| Formula | Symmetry | Method | Energy above hull (E_hull) [meV atom⁻¹] | Cohesion energy [eV per atom] | Volumetric mass density [g/cm^3] | ΔEf with SOC [eV per atom] | experiment |
|---|---|---|---|---|---|---|---|
| BaSn2Te3 | C2/c | r2SCAN+rVV10 | 62 | 3.61 | 5.75 | -0.820 | - |
| Ca3UO6 | P21/c | DFT-r2SCAN | 25 | 6.27 | 5.34 | -3.424 | Ca3UO6 (phase not stated): formation enthalpy = -3305.4 kJ/mol (298.15 K, solution calorimetry) |